GGA-PBEsol predicts that AuAg4NiSn2 (Amm2, No. 38) has a volume per atom of 17.3 Å3/atom. AM05 gives Ti2MnRh2AuGa2 (P-4m2) a volume per atom of 14.0 Å3/atom.